DFT results

With r²SCAN+U+rVV10 shifted to the HSE06 gap, we obtain for Ag2MnCl6 (R-3) a n∞ of 2.46, an electronic contribution to the dielectric constant of 6.03, a real part of the complex refractive index at 589 nm of 3.09, a birefringence in the long-wavelength limit of 0.144, a birefringence at 589 nm of 0.081 and a direct absorption onset at α = 1 μm⁻¹ of 1.59 eV.